Relaxed structures from a DFT study of these cases:
- a 2-atom Bi cluster on bare NiAl(110)
- a single Bi adatom on bare NiAl(110)
- a 3-atom Bi cluster on bare NiAl(110)
- a 4-atom Bi cluster on bare NiAl(110)

They can include metastable forms and reference structures, such as a clean host or a free molecule. Learned potentials proposed many of the starting structures, and made any amorphous part.

A slab (Al32BiNi32), relaxed in r2SCAN+rVV10 with the first 32 atoms held:
65
Lattice="11.4299 0 0 -5.7149 8.0822 0 0 0 24.6" pbc="T T F"
Al 1.429 0 2
Al 4.286 0 2
Al 7.144 0 2
Al 10.001 0 2
Ni 0 2.021 2
Ni 2.858 2.021 2
Ni 5.715 2.021 2
Ni 8.572 2.021 2
Al -1.429 4.041 2
Al 1.429 4.041 2
Al 4.286 4.041 2
Al 7.144 4.041 2
Ni -2.858 6.062 2
Ni 0 6.062 2
Ni 2.858 6.062 2
Ni 5.715 6.062 2
Ni 0 0 4.021
Ni 2.858 0 4.021
Ni 5.715 0 4.021
Ni 8.572 0 4.021
Al -1.429 2.021 4.021
Al 1.429 2.021 4.021
Al 4.286 2.021 4.021
Al 7.144 2.021 4.021
Ni -2.858 4.041 4.021
Ni 0 4.041 4.021
Ni 2.858 4.041 4.021
Ni 5.715 4.041 4.021
Al -4.286 6.062 4.021
Al -1.429 6.062 4.021
Al 1.429 6.062 4.021
Al 4.286 6.062 4.021
Al 1.429 0 6.031
Al 4.284 0 6.034
Al 10.004 0 6.033
Ni 0.003 2.021 6.012
Ni 2.855 2.021 6.015
Ni 5.721 2.019 6.027
Ni 8.566 2.02 6.028
Al -1.429 4.041 6.025
Al 1.429 4.04 6.035
Al 4.286 4.041 6.024
Al 7.144 4.043 6.035
Ni -2.861 6.062 6.012
Ni 0.006 6.063 6.028
Ni 2.852 6.063 6.027
Ni 5.717 6.062 6.015
Al 7.144 0 6.057
Ni 0.02 0.001 7.938
Ni 2.838 -0.001 7.938
Ni -0.014 4.026 7.932
Ni 2.87 4.026 7.928
Ni -2.843 4.056 7.932
Ni 5.702 4.056 7.928
Ni 5.668 0 7.98
Ni 8.62 -0.001 7.98
Al -1.429 2.024 8.129
Al 1.43 2.021 8.14
Al 4.288 2.026 8.132
Al -1.429 6.059 8.129
Al 4.285 6.057 8.132
Al 7.142 6.061 8.14
Al 7.141 2.079 8.154
Al 1.431 6.004 8.155
Bi 7.144 0.001 10.163

A slab (Al32BiNi32), relaxed in RPBE with the first 32 atoms held:
65
Lattice="11.4299 0 0 -5.7149 8.0822 0 0 0 24.6" pbc="T T F"
Al 1.429 0 2
Al 4.286 0 2
Al 7.144 0 2
Al 10.001 0 2
Ni 0 2.021 2
Ni 2.858 2.021 2
Ni 5.715 2.021 2
Ni 8.572 2.021 2
Al -1.429 4.041 2
Al 1.429 4.041 2
Al 4.286 4.041 2
Al 7.144 4.041 2
Ni -2.858 6.062 2
Ni 0 6.062 2
Ni 2.858 6.062 2
Ni 5.715 6.062 2
Ni 0 0 4.021
Ni 2.858 0 4.021
Ni 5.715 0 4.021
Ni 8.572 0 4.021
Al -1.429 2.021 4.021
Al 1.429 2.021 4.021
Al 4.286 2.021 4.021
Al 7.144 2.021 4.021
Ni -2.858 4.041 4.021
Ni 0 4.041 4.021
Ni 2.858 4.041 4.021
Ni 5.715 4.041 4.021
Al -4.286 6.062 4.021
Al -1.429 6.062 4.021
Al 1.429 6.062 4.021
Al 4.286 6.062 4.021
Al 1.429 0 6.114
Al 4.285 0 6.114
Al 7.144 0 6.135
Al 10.002 0 6.114
Ni 0.003 2.021 6.076
Ni 2.855 2.021 6.078
Ni 5.721 2.018 6.094
Ni 8.566 2.019 6.094
Al -1.429 4.041 6.104
Al 1.429 4.04 6.113
Al 4.286 4.041 6.104
Al 7.144 4.042 6.113
Ni -2.86 6.062 6.076
Ni 0.006 6.064 6.094
Ni 2.852 6.064 6.094
Ni 5.718 6.061 6.077
Ni 0.017 0.001 8.092
Ni 2.841 0 8.092
Ni 5.672 0 8.136
Ni 8.615 0 8.136
Ni -0.012 4.027 8.081
Ni 2.869 4.027 8.081
Ni -2.845 4.056 8.081
Ni 5.703 4.056 8.081
Al -1.428 2.025 8.28
Al 1.429 2.02 8.291
Al 4.286 2.025 8.28
Al 7.143 2.076 8.307
Al 1.429 6.007 8.307
Al -4.286 6.063 8.291
Al -1.429 6.058 8.28
Al 4.286 6.057 8.28
Bi 7.144 0.001 10.38

A slab (Al32Bi2Ni32), relaxed in r2SCAN+rVV10 with the first 32 atoms held:
66
Lattice="11.4299 0 0 -5.7149 8.0822 0 0 0 24.6" pbc="T T F"
Al 1.429 0 2
Al 4.286 0 2
Al 7.144 0 2
Al 10.001 0 2
Ni 0 2.021 2
Ni 2.858 2.021 2
Ni 5.715 2.021 2
Ni 8.572 2.021 2
Al -1.429 4.041 2
Al 1.429 4.041 2
Al 4.286 4.041 2
Al 7.144 4.041 2
Ni -2.858 6.062 2
Ni 0 6.062 2
Ni 2.858 6.062 2
Ni 5.715 6.062 2
Ni 0 0 4.021
Ni 2.858 0 4.021
Ni 5.715 0 4.021
Ni 8.572 0 4.021
Al -1.429 2.021 4.021
Al 1.429 2.021 4.021
Al 4.286 2.021 4.021
Al 7.144 2.021 4.021
Ni -2.858 4.041 4.021
Ni 0 4.041 4.021
Ni 2.858 4.041 4.021
Ni 5.715 4.041 4.021
Al -4.286 6.062 4.021
Al -1.429 6.062 4.021
Al 1.429 6.062 4.021
Al 4.286 6.062 4.021
Al 10.001 -0.001 6.031
Ni 0.01 2.02 6.015
Ni 2.865 2.021 6.016
Ni 5.707 2.021 6.015
Ni 8.563 2.021 6.016
Al -1.429 4.043 6.031
Al 1.432 4.043 6.032
Al 4.286 4.043 6.032
Al 7.141 4.043 6.033
Ni -2.851 6.05 6.037
Ni -0.006 6.049 6.037
Ni 2.864 6.075 6.037
Ni 5.709 6.074 6.037
Al -4.283 8.08 6.033
Al -1.428 8.081 6.032
Al 1.426 8.081 6.032
Ni 2.866 0.019 7.938
Ni 5.708 0.019 7.938
Ni 2.865 4.023 7.938
Ni 5.707 4.023 7.938
Al -1.429 2.021 8.002
Ni -2.873 4.08 7.981
Ni 0.017 4.079 7.982
Ni 2.841 8.045 7.982
Ni 5.73 8.044 7.981
Al 1.412 2.021 8.11
Al 4.286 2.021 8.144
Al 7.16 2.021 8.11
Al -4.286 6.062 8.13
Al 1.429 6.062 8.13
Al 4.287 6.001 8.152
Al -1.429 6.123 8.152
Bi 10.002 0.224 10.178
Bi -1.429 3.818 10.178

A slab (Al32Bi2Ni32), relaxed in r2SCAN+rVV10 with the first 32 atoms held:
66
Lattice="11.4299 0 0 -5.7149 8.0822 0 0 0 24.6" pbc="T T F"
Al 1.429 0 2
Al 4.286 0 2
Al 7.144 0 2
Al 10.001 0 2
Ni 0 2.021 2
Ni 2.858 2.021 2
Ni 5.715 2.021 2
Ni 8.572 2.021 2
Al -1.429 4.041 2
Al 1.429 4.041 2
Al 4.286 4.041 2
Al 7.144 4.041 2
Ni -2.858 6.062 2
Ni 0 6.062 2
Ni 2.858 6.062 2
Ni 5.715 6.062 2
Ni 0 0 4.021
Ni 2.858 0 4.021
Ni 5.715 0 4.021
Ni 8.572 0 4.021
Al -1.429 2.021 4.021
Al 1.429 2.021 4.021
Al 4.286 2.021 4.021
Al 7.144 2.021 4.021
Ni -2.858 4.041 4.021
Ni 0 4.041 4.021
Ni 2.858 4.041 4.021
Ni 5.715 4.041 4.021
Al -4.286 6.062 4.021
Al -1.429 6.062 4.021
Al 1.429 6.062 4.021
Al 4.286 6.062 4.021
Al 7.144 0.004 6.021
Al 10.001 0.004 6.022
Ni -0.003 2.022 6.021
Ni 2.858 2.014 6.002
Ni 5.719 2.022 6.021
Al 1.437 4.042 6.02
Al 4.279 4.042 6.02
Ni -0.004 6.061 6.021
Ni 2.858 6.069 6.002
Ni 5.718 6.061 6.021
Al -4.286 8.079 6.022
Al -1.429 8.079 6.022
Ni 8.572 2.031 6.053
Al -1.43 4.042 6.054
Al 7.145 4.041 6.054
Ni -2.858 6.052 6.053
Ni 0 0.001 7.917
Ni 2.857 0.014 7.924
Ni 5.715 0 7.915
Ni 2.858 4.042 7.93
Ni 2.858 8.069 7.923
Ni -2.858 4.043 8.017
Ni 0.071 4.038 7.952
Ni 5.644 4.045 7.953
Al 1.44 2.01 8.113
Al 4.276 2.012 8.112
Al 1.439 6.072 8.112
Al 4.275 6.073 8.113
Al 7.129 1.969 8.15
Al 10.016 1.971 8.15
Al -4.301 6.113 8.15
Al -1.414 6.114 8.15
Bi -1.235 4.05 10.221
Bi 6.95 4.031 10.221

A slab (Al32Bi2Ni32), relaxed in RPBE with the first 32 atoms held:
66
Lattice="11.4299 0 0 -5.7149 8.0822 0 0 0 24.6" pbc="T T F"
Al 1.429 0 2
Al 4.286 0 2
Al 7.144 0 2
Al 10.001 0 2
Ni 0 2.021 2
Ni 2.858 2.021 2
Ni 5.715 2.021 2
Ni 8.572 2.021 2
Al -1.429 4.041 2
Al 1.429 4.041 2
Al 4.286 4.041 2
Al 7.144 4.041 2
Ni -2.858 6.062 2
Ni 0 6.062 2
Ni 2.858 6.062 2
Ni 5.715 6.062 2
Ni 0 0 4.021
Ni 2.858 0 4.021
Ni 5.715 0 4.021
Ni 8.572 0 4.021
Al -1.429 2.021 4.021
Al 1.429 2.021 4.021
Al 4.286 2.021 4.021
Al 7.144 2.021 4.021
Ni -2.858 4.041 4.021
Ni 0 4.041 4.021
Ni 2.858 4.041 4.021
Ni 5.715 4.041 4.021
Al -4.286 6.062 4.021
Al -1.429 6.062 4.021
Al 1.429 6.062 4.021
Al 4.286 6.062 4.021
Al 10.001 0.001 6.109
Ni 0.01 2.021 6.084
Ni 2.866 2.021 6.079
Ni 5.706 2.021 6.079
Ni 8.562 2.021 6.085
Al -1.429 4.041 6.109
Al 1.433 4.044 6.11
Al 4.286 4.045 6.112
Al 7.14 4.044 6.111
Ni -2.852 6.048 6.109
Ni -0.006 6.048 6.109
Ni 2.863 6.075 6.109
Ni 5.709 6.075 6.109
Al -4.282 8.08 6.111
Al -1.429 8.079 6.112
Al 1.425 8.08 6.111
Ni 2.863 0.018 8.091
Ni 5.709 0.018 8.091
Al -1.429 2.021 8.148
Ni 2.863 4.024 8.091
Ni 5.709 4.024 8.091
Ni -2.874 4.076 8.133
Ni 0.017 4.076 8.133
Ni 2.84 8.048 8.133
Ni 5.732 8.048 8.133
Al 1.413 2.021 8.265
Al 4.286 2.021 8.299
Al 7.159 2.021 8.265
Al 4.286 6.006 8.308
Al -4.286 6.062 8.285
Al -1.429 6.117 8.307
Al 1.429 6.062 8.286
Bi 10 0.243 10.403
Bi -1.429 3.799 10.403

A slab (Al32Bi3Ni32), relaxed in r2SCAN+rVV10 with the first 32 atoms held:
67
Lattice="11.4299 0 0 -5.7149 8.0822 0 0 0 24.6" pbc="T T F"
Al 1.429 0 2
Al 4.286 0 2
Al 7.144 0 2
Al 10.001 0 2
Ni 0 2.021 2
Ni 2.858 2.021 2
Ni 5.715 2.021 2
Ni 8.572 2.021 2
Al -1.429 4.041 2
Al 1.429 4.041 2
Al 4.286 4.041 2
Al 7.144 4.041 2
Ni -2.858 6.062 2
Ni 0 6.062 2
Ni 2.858 6.062 2
Ni 5.715 6.062 2
Ni 0 0 4.021
Ni 2.858 0 4.021
Ni 5.715 0 4.021
Ni 8.572 0 4.021
Al -1.429 2.021 4.021
Al 1.429 2.021 4.021
Al 4.286 2.021 4.021
Al 7.144 2.021 4.021
Ni -2.858 4.041 4.021
Ni 0 4.041 4.021
Ni 2.858 4.041 4.021
Ni 5.715 4.041 4.021
Al -4.286 6.062 4.021
Al -1.429 6.062 4.021
Al 1.429 6.062 4.021
Al 4.286 6.062 4.021
Al 1.437 0.004 6.025
Al 4.287 0.004 6.018
Al 7.141 0.003 6.035
Ni 0.006 2.005 6.05
Ni 5.712 2.037 6.033
Ni 8.573 2.002 6.033
Al -1.434 4.037 6.025
Al 4.283 4.043 6.032
Al 7.148 4.04 6.028
Ni -2.851 6.065 6.008
Ni -0.001 6.061 6.027
Ni 2.831 6.057 6.041
Ni 5.73 6.066 6.017
Al 4.282 8.081 6.016
Ni 2.86 2.038 6.063
Al 1.43 4.037 6.052
Ni 8.56 4.056 7.935
Ni -2.838 8.064 7.928
Ni -0.021 8.078 7.925
Ni 0.005 0.024 7.955
Ni 8.575 0.034 7.988
Ni 2.897 4.002 8.03
Ni 5.741 3.997 7.977
Ni -0.05 4.067 7.96
Al 4.296 6.063 7.988
Al 4.303 1.961 8.139
Al 7.151 2.013 8.127
Al -1.436 2.071 8.119
Al -4.29 6.067 8.101
Al -1.444 6.072 8.124
Al 1.425 6.111 8.146
Al 1.424 1.975 8.158
Bi 1.254 4.026 10.236
Bi 4.325 7.848 10.183
Bi 4.466 4.364 10.258

A slab (Al32Bi3Ni32), relaxed in r2SCAN+rVV10 with the first 32 atoms held:
67
Lattice="11.4299 0 0 -5.7149 8.0822 0 0 0 24.6" pbc="T T F"
Al 1.429 0 2
Al 4.286 0 2
Al 7.144 0 2
Al 10.001 0 2
Ni 0 2.021 2
Ni 2.858 2.021 2
Ni 5.715 2.021 2
Ni 8.572 2.021 2
Al -1.429 4.041 2
Al 1.429 4.041 2
Al 4.286 4.041 2
Al 7.144 4.041 2
Ni -2.858 6.062 2
Ni 0 6.062 2
Ni 2.858 6.062 2
Ni 5.715 6.062 2
Ni 0 0 4.021
Ni 2.858 0 4.021
Ni 5.715 0 4.021
Ni 8.572 0 4.021
Al -1.429 2.021 4.021
Al 1.429 2.021 4.021
Al 4.286 2.021 4.021
Al 7.144 2.021 4.021
Ni -2.858 4.041 4.021
Ni 0 4.041 4.021
Ni 2.858 4.041 4.021
Ni 5.715 4.041 4.021
Al -4.286 6.062 4.021
Al -1.429 6.062 4.021
Al 1.429 6.062 4.021
Al 4.286 6.062 4.021
Al 4.301 0.001 6.017
Al 7.128 0 6.017
Ni 2.878 2.017 6.004
Ni 5.718 2.023 5.996
Ni 8.552 2.017 6.01
Al -1.423 4.035 6.03
Al 1.422 4.036 6.032
Al 4.293 4.047 6.032
Al 7.138 4.048 6.03
Ni -2.837 6.066 6.01
Ni -0.002 6.06 5.996
Ni 2.837 6.066 6.005
Al 1.419 0 6.077
Al 10.011 0 6.078
Ni 0 2.006 6.085
Ni 5.715 6.077 6.085
Ni 2.955 0.002 7.924
Ni 5.715 0 7.941
Ni -2.858 4.042 7.923
Ni -0.001 4.027 7.943
Ni 2.858 4.042 7.928
Ni 5.715 4.056 7.942
Ni 2.759 8.08 7.924
Ni 0.001 0.002 8.129
Al 1.522 2.018 8.084
Al 4.321 2.033 8.129
Al 7.112 2.034 8.132
Al 9.907 2.02 8.089
Al -1.397 6.049 8.131
Al 1.395 6.05 8.128
Al -4.193 6.062 8.089
Al 4.194 6.065 8.086
Bi 0.011 1.797 10.423
Bi 5.705 6.296 10.425
Bi 11.424 0.006 12.722

A slab (Al32Bi3Ni32), relaxed in RPBE with the first 32 atoms held:
67
Lattice="11.4299 0 0 -5.7149 8.0822 0 0 0 24.6" pbc="T T F"
Al 1.429 0 2
Al 4.286 0 2
Al 7.144 0 2
Al 10.001 0 2
Ni 0 2.021 2
Ni 2.858 2.021 2
Ni 5.715 2.021 2
Ni 8.572 2.021 2
Al -1.429 4.041 2
Al 1.429 4.041 2
Al 4.286 4.041 2
Al 7.144 4.041 2
Ni -2.858 6.062 2
Ni 0 6.062 2
Ni 2.858 6.062 2
Ni 5.715 6.062 2
Ni 0 0 4.021
Ni 2.858 0 4.021
Ni 5.715 0 4.021
Ni 8.572 0 4.021
Al -1.429 2.021 4.021
Al 1.429 2.021 4.021
Al 4.286 2.021 4.021
Al 7.144 2.021 4.021
Ni -2.858 4.041 4.021
Ni 0 4.041 4.021
Ni 2.858 4.041 4.021
Ni 5.715 4.041 4.021
Al -4.286 6.062 4.021
Al -1.429 6.062 4.021
Al 1.429 6.062 4.021
Al 4.286 6.062 4.021
Al 1.438 0.005 6.099
Al 4.288 0.005 6.094
Al 7.14 0.003 6.111
Ni 0.005 2.005 6.126
Ni 2.861 2.039 6.139
Ni 5.711 2.038 6.103
Ni 8.573 2.001 6.104
Al -1.433 4.036 6.102
Al 1.429 4.036 6.128
Al 4.283 4.045 6.111
Al 7.149 4.04 6.106
Ni -2.85 6.066 6.07
Ni -0.001 6.059 6.096
Ni 2.831 6.056 6.113
Ni 5.729 6.067 6.088
Al 4.281 8.079 6.091
Ni 0.008 0.022 8.098
Ni 8.571 0.03 8.138
Ni 5.74 4.001 8.129
Ni -0.044 4.07 8.107
Ni 8.559 4.056 8.085
Al 4.296 6.063 8.136
Ni -2.84 8.066 8.074
Ni -0.016 8.076 8.073
Ni 2.892 4.005 8.186
Al 1.424 1.98 8.318
Al 4.303 1.965 8.294
Al 7.149 2.013 8.281
Al -1.436 2.068 8.269
Al -4.291 6.068 8.252
Al -1.444 6.074 8.275
Al 1.429 6.106 8.306
Bi 4.33 7.847 10.401
Bi 1.229 4.02 10.468
Bi 4.476 4.374 10.489

A slab (Al32Bi3Ni32), relaxed in RPBE with the first 32 atoms held:
67
Lattice="11.4299 0 0 -5.7149 8.0822 0 0 0 24.6" pbc="T T F"
Al 1.429 0 2
Al 4.286 0 2
Al 7.144 0 2
Al 10.001 0 2
Ni 0 2.021 2
Ni 2.858 2.021 2
Ni 5.715 2.021 2
Ni 8.572 2.021 2
Al -1.429 4.041 2
Al 1.429 4.041 2
Al 4.286 4.041 2
Al 7.144 4.041 2
Ni -2.858 6.062 2
Ni 0 6.062 2
Ni 2.858 6.062 2
Ni 5.715 6.062 2
Ni 0 0 4.021
Ni 2.858 0 4.021
Ni 5.715 0 4.021
Ni 8.572 0 4.021
Al -1.429 2.021 4.021
Al 1.429 2.021 4.021
Al 4.286 2.021 4.021
Al 7.144 2.021 4.021
Ni -2.858 4.041 4.021
Ni 0 4.041 4.021
Ni 2.858 4.041 4.021
Ni 5.715 4.041 4.021
Al -4.286 6.062 4.021
Al -1.429 6.062 4.021
Al 1.429 6.062 4.021
Al 4.286 6.062 4.021
Al 4.3 0 6.095
Al 7.13 0 6.095
Ni 2.872 2.017 6.07
Ni 5.715 2.024 6.058
Ni 8.558 2.017 6.071
Al -1.424 4.035 6.106
Al 1.424 4.035 6.106
Al 4.291 4.048 6.106
Al 7.139 4.048 6.106
Ni -2.843 6.066 6.07
Ni 0 6.058 6.058
Ni 2.843 6.066 6.07
Al 1.417 0 6.155
Al 10.012 0 6.156
Ni 0 2.007 6.152
Ni 5.715 6.075 6.152
Ni 2.948 0 8.066
Ni 5.715 0 8.089
Ni 8.481 0 8.066
Ni -2.858 4.042 8.073
Ni 0 4.031 8.082
Ni 2.858 4.042 8.072
Ni 5.715 4.052 8.082
Al 1.51 2.017 8.235
Al 9.92 2.017 8.237
Al -4.206 6.066 8.237
Al 4.206 6.066 8.236
Ni 0 0.001 8.286
Al 4.316 2.033 8.274
Al 7.114 2.033 8.274
Al 1.399 6.05 8.274
Al -1.399 6.05 8.274
Bi 0.002 1.809 10.669
Bi 5.713 6.279 10.67
Bi 11.424 0.004 13.028

A slab (Al32Bi4Ni32), relaxed in r2SCAN+rVV10 with the first 32 atoms held:
68
Lattice="11.4299 0 0 -5.7149 8.0822 0 0 0 24.6" pbc="T T F"
Al 1.429 0 2
Al 4.286 0 2
Al 7.144 0 2
Al 10.001 0 2
Ni 0 2.021 2
Ni 2.858 2.021 2
Ni 5.715 2.021 2
Ni 8.572 2.021 2
Al -1.429 4.041 2
Al 1.429 4.041 2
Al 4.286 4.041 2
Al 7.144 4.041 2
Ni -2.858 6.062 2
Ni 0 6.062 2
Ni 2.858 6.062 2
Ni 5.715 6.062 2
Ni 0 0 4.021
Ni 2.858 0 4.021
Ni 5.715 0 4.021
Ni 8.572 0 4.021
Al -1.429 2.021 4.021
Al 1.429 2.021 4.021
Al 4.286 2.021 4.021
Al 7.144 2.021 4.021
Ni -2.858 4.041 4.021
Ni 0 4.041 4.021
Ni 2.858 4.041 4.021
Ni 5.715 4.041 4.021
Al -4.286 6.062 4.021
Al -1.429 6.062 4.021
Al 1.429 6.062 4.021
Al 4.286 6.062 4.021
Al 1.422 0.008 6.026
Al 4.289 0.003 6.036
Al 7.14 0.003 6.036
Al 10.008 0.008 6.025
Al -1.426 4.039 6.035
Al 1.426 4.039 6.036
Al 4.293 4.034 6.026
Al 7.137 4.034 6.026
Ni -2.871 6.062 6.017
Ni 0.001 6.062 6.037
Ni 2.87 6.062 6.017
Ni 5.715 6.062 5.995
Ni 2.857 2.021 6.057
Ni 5.715 1.988 6.061
Ni 8.572 2.021 6.057
Ni 0 2.054 6.061
Ni 5.716 4.056 7.938
Ni 5.715 8.068 7.938
Ni 2.831 0.023 7.971
Ni 8.6 0.022 7.97
Ni 2.885 4.02 7.97
Ni 8.546 4.019 7.971
Al -1.451 6.062 8.002
Al 1.451 6.062 8.006
Ni 5.714 0.034 8.066
Al 1.428 1.983 8.129
Al 10.002 1.982 8.128
Al 4.287 2.06 8.127
Al 7.143 2.059 8.13
Ni -0.002 4.008 8.065
Al 4.301 6.062 8.093
Al 7.129 6.062 8.092
Bi -1.615 4.307 10.269
Bi 1.613 4.299 10.268
Bi -1.613 7.817 10.268
Bi 1.616 7.826 10.268

A slab (Al32Bi4Ni32), relaxed in r2SCAN+rVV10 with the first 32 atoms held:
68
Lattice="11.4299 0 0 -5.7149 8.0822 0 0 0 24.6" pbc="T T F"
Al 1.429 0 2
Al 4.286 0 2
Al 7.144 0 2
Al 10.001 0 2
Ni 0 2.021 2
Ni 2.858 2.021 2
Ni 5.715 2.021 2
Ni 8.572 2.021 2
Al -1.429 4.041 2
Al 1.429 4.041 2
Al 4.286 4.041 2
Al 7.144 4.041 2
Ni -2.858 6.062 2
Ni 0 6.062 2
Ni 2.858 6.062 2
Ni 5.715 6.062 2
Ni 0 0 4.021
Ni 2.858 0 4.021
Ni 5.715 0 4.021
Ni 8.572 0 4.021
Al -1.429 2.021 4.021
Al 1.429 2.021 4.021
Al 4.286 2.021 4.021
Al 7.144 2.021 4.021
Ni -2.858 4.041 4.021
Ni 0 4.041 4.021
Ni 2.858 4.041 4.021
Ni 5.715 4.041 4.021
Al -4.286 6.062 4.021
Al -1.429 6.062 4.021
Al 1.429 6.062 4.021
Al 4.286 6.062 4.021
Al 1.427 0 6.017
Al 10.003 0.003 6.016
Ni 0.001 2.021 6.014
Ni 2.845 2.021 6.035
Ni 5.687 2.021 6.047
Ni 8.603 2.021 5.984
Al -1.427 4.039 6.016
Al 1.426 4.043 6.018
Ni 2.851 6.046 6.033
Ni -2.864 6.078 6.033
Ni 0.007 6.055 6.005
Ni 5.723 6.069 6.005
Al 4.307 4.05 6.07
Al 7.114 4.047 6.073
Al -1.408 8.075 6.07
Al 1.399 8.076 6.073
Ni 0.01 0.007 7.927
Ni 8.604 0.001 7.937
Al 7.236 2.02 7.943
Ni -2.825 4.04 7.938
Ni 0.009 4.035 7.928
Ni 2.819 0.005 7.983
Ni 2.819 4.037 7.983
Al -1.401 5.993 8.027
Al 4.316 6.131 8.027
Al -1.405 2.021 8.148
Al 1.393 2.021 8.122
Al 4.205 2.021 8.076
Al 7.139 6.041 8.112
Al 1.424 6.083 8.11
Ni 5.689 0.084 8.22
Ni 5.689 3.955 8.219
Bi 3.881 4.431 10.324
Bi -1.836 7.694 10.325
Bi 6.231 2.024 10.527
Bi 3.612 2.022 12.123

A slab (Al32Bi4Ni32), relaxed in RPBE with the first 32 atoms held:
68
Lattice="11.4299 0 0 -5.7149 8.0822 0 0 0 24.6" pbc="T T F"
Al 1.429 0 2
Al 4.286 0 2
Al 7.144 0 2
Al 10.001 0 2
Ni 0 2.021 2
Ni 2.858 2.021 2
Ni 5.715 2.021 2
Ni 8.572 2.021 2
Al -1.429 4.041 2
Al 1.429 4.041 2
Al 4.286 4.041 2
Al 7.144 4.041 2
Ni -2.858 6.062 2
Ni 0 6.062 2
Ni 2.858 6.062 2
Ni 5.715 6.062 2
Ni 0 0 4.021
Ni 2.858 0 4.021
Ni 5.715 0 4.021
Ni 8.572 0 4.021
Al -1.429 2.021 4.021
Al 1.429 2.021 4.021
Al 4.286 2.021 4.021
Al 7.144 2.021 4.021
Ni -2.858 4.041 4.021
Ni 0 4.041 4.021
Ni 2.858 4.041 4.021
Ni 5.715 4.041 4.021
Al -4.286 6.062 4.021
Al -1.429 6.062 4.021
Al 1.429 6.062 4.021
Al 4.286 6.062 4.021
Al 1.423 0.008 6.101
Al 4.289 0.003 6.112
Al 7.141 0.003 6.112
Al 10.007 0.008 6.101
Ni 2.857 2.021 6.132
Ni 5.715 1.989 6.134
Ni 8.572 2.021 6.132
Ni 0 2.053 6.134
Al -1.427 4.039 6.112
Al 1.426 4.039 6.112
Al 4.292 4.034 6.101
Al 7.138 4.033 6.101
Ni -2.868 6.062 6.087
Ni 0 6.062 6.105
Ni 2.868 6.062 6.087
Ni 5.715 6.062 6.057
Ni 2.835 0.02 8.116
Ni 8.595 0.019 8.116
Ni 2.88 4.022 8.116
Ni 8.55 4.022 8.116
Ni 5.715 4.057 8.083
Al -1.447 6.062 8.149
Ni 5.715 8.067 8.083
Ni 5.714 0.03 8.226
Ni -0.001 4.012 8.226
Al 1.446 6.062 8.15
Al 4.297 6.062 8.239
Al 7.133 6.062 8.239
Al 1.427 1.986 8.28
Al 10.002 1.985 8.279
Al 4.287 2.057 8.279
Al 7.143 2.056 8.281
Bi -1.635 4.32 10.499
Bi 1.633 4.316 10.498
Bi -1.635 7.805 10.499
Bi 1.633 7.807 10.498

A slab (Al32Bi4Ni32), relaxed in RPBE with the first 32 atoms held:
68
Lattice="11.4299 0 0 -5.7149 8.0822 0 0 0 24.6" pbc="T T F"
Al 1.429 0 2
Al 4.286 0 2
Al 7.144 0 2
Al 10.001 0 2
Ni 0 2.021 2
Ni 2.858 2.021 2
Ni 5.715 2.021 2
Ni 8.572 2.021 2
Al -1.429 4.041 2
Al 1.429 4.041 2
Al 4.286 4.041 2
Al 7.144 4.041 2
Ni -2.858 6.062 2
Ni 0 6.062 2
Ni 2.858 6.062 2
Ni 5.715 6.062 2
Ni 0 0 4.021
Ni 2.858 0 4.021
Ni 5.715 0 4.021
Ni 8.572 0 4.021
Al -1.429 2.021 4.021
Al 1.429 2.021 4.021
Al 4.286 2.021 4.021
Al 7.144 2.021 4.021
Ni -2.858 4.041 4.021
Ni 0 4.041 4.021
Ni 2.858 4.041 4.021
Ni 5.715 4.041 4.021
Al -4.286 6.062 4.021
Al -1.429 6.062 4.021
Al 1.429 6.062 4.021
Al 4.286 6.062 4.021
Ni 8.59 2.021 6.045
Al 1.43 0.003 6.099
Al 9.999 0.002 6.095
Ni -0.001 2.021 6.08
Ni 2.855 2.021 6.11
Ni 5.691 2.021 6.113
Al -1.432 4.04 6.095
Al 1.43 4.039 6.099
Ni 2.851 6.045 6.101
Ni -2.864 6.079 6.101
Ni 0.008 6.052 6.057
Ni 5.723 6.071 6.057
Al 4.307 4.048 6.159
Al 7.117 4.049 6.158
Al -1.407 8.076 6.159
Al 1.402 8.074 6.158
Ni 0.007 0.005 8.075
Ni 2.819 0.001 8.149
Al 7.228 2.021 8.083
Ni -2.823 4.045 8.097
Ni 0.007 4.037 8.075
Ni 2.892 8.079 8.096
Al 4.212 2.021 8.237
Ni 2.82 4.041 8.15
Al -1.396 6.015 8.163
Al 4.319 6.109 8.163
Al -1.408 2.021 8.3
Al 1.396 2.021 8.274
Al 7.135 6.038 8.259
Al 1.42 6.086 8.259
Ni 5.697 0.079 8.422
Ni 5.698 3.962 8.421
Bi 3.871 4.434 10.574
Bi -1.845 7.689 10.573
Bi 6.278 2.023 10.767
Bi 3.651 2.02 12.465
